Calculated properties

Calculations on tetragonal CsN3 with r2SCAN+rVV10 yield an E_form of -0.3 eV atom⁻¹. Experiment gives CsN3 (I4/mcm) a formation enthalpy of -4.7 kcal/mol (298 K). With r²SCAN, we obtain for Ti2Zn3Sn (P63/mmc) an E_form of -0.2 eV atom⁻¹. Calculations on Be3P2 (P63/mmc) with r²SCAN yield an E_form of -0.2 eV atom⁻¹. Calculations on BaCaGe2O6 (P-1) (without spin polarization) with r²SCAN yield an E_form of -2.5 eV atom⁻¹.